Computed values

Within PBEsol on HSE06+D3(BJ) geometries, a Se vacancy with added 2 F (charge -2; 1.2 Å into the monolayer WSe2 from the interface; nearest its centre are F at 1.1 Å, F at 1.4 Å and W at 2.7 Å) in a stack of amorphous HfO2 film on a monolayer of WSe2 (remark: atoms' shifts narrowly missed their lab check; one small model of the interface) is found to have a defect-induced initial-state ΔE_B(W 4f) for one atom at a distance of 2.7 Å from the defect center of -0.21 eV, a defect-induced initial-state ΔE_B(Hf 4f) for one atom at a distance of 2.9 Å from the defect center of -0.71 eV, an initial-state W 4f BE shift due to the defect for the atom with the lower of 2 distinct values 3.0 Å from its center of -1.11 eV, a defect-induced W 4f XPS binding energy shift in the initial-state approximation for the one atom of the higher-valued of 2 types located 3.0 Å from the center of the defect of -0.19 eV, an initial-state Se 3d BE shift due to the defect for the atom with the lower of 2 distinct values 3.1 Å from its center of -0.57 eV and a defect-induced Se 3d XPS binding energy shift in the initial-state approximation for the one atom of the higher-valued of 2 types located 3.1 Å from the center of the defect of -0.46 eV.